Calculated properties

compound; space group; case; theory; result
Al2S2Te; I4_1md; -; r2SCAN; "ρ 3.167 g/cm^3; mean distance to the closest neighbouring atom 2.338 Å; lattice parameter a 7.112 Å; c-axis length 10.19 Å; average bond length from Te to its 2 closest atoms 2.564 Å"
Ti3C2V; P6_3/mmc; -; r2SCAN; "ρ 4.905 g/cm^3; mean distance to the closest neighbouring atom 2.227 Å; lattice parameter a 3.002 Å; c-axis length 18.96 Å; ⟨dNN⟩ (V site, 6-fold coordination) 2.877 Å"
BeAl2Te3Se; P1; -; r2SCAN; "ρ 4.527 g/cm^3; mean distance to the closest neighbouring atom 2.411 Å; lattice parameter a 5.763 Å; b-axis lattice constant 5.777 Å; c-axis length 7.041 Å; average bond length from Te to its 3 closest atoms 2.580 Å"
Sn2Pt2S4TeSe3; Cm; -; r²SCAN+D3(BJ); "ρ 6.614 g/cm^3; mean distance to the closest neighbouring atom 2.484 Å; lattice parameter a 11.75 Å; b-axis lattice constant 7.469 Å; c-axis length 8.514 Å; lattice angle β of the conventional cell 131.2 deg"
Ca3In3S3I2Cl; Cm; -; r²SCAN+rVV10; "ρ 3.860 g/cm^3; mean distance to the closest neighbouring atom 2.866 Å; lattice parameter a 7.072 Å; b-axis lattice constant 12.24 Å; c-axis length 8.780 Å; lattice angle β of the conventional cell 105.7 deg"
CaMgAgY; F-43m; uniaxial strain ε = +1.2% along [110]; r2SCAN; "ρ 4.102 g/cm^3; mean distance to the closest neighbouring atom 3.234 Å; shortest Ag–neighbor distance in the first coordination shell 3.231 Å; maximum distance from Ag to its first-shell neighbors 3.270 Å; average transverse strain -0.334 %"
Ta2HfSi3C6; P3m1; -; r2SCAN; "ρ 7.709 g/cm^3; mean distance to the closest neighbouring atom 1.971 Å; lattice parameter a 3.243 Å; c-axis length 16.47 Å; ⟨dNN⟩ (Hf site, 4-fold coordination) 2.124 Å"
LaCu2Al3; P6/mmm; -; r2SCAN; "ρ 5.452 g/cm^3; mean distance to the closest neighbouring atom 2.680 Å; lattice parameter a 5.450 Å; c-axis length 4.107 Å; ⟨dNN⟩ (Cu site, 6-fold coordination) 2.587 Å"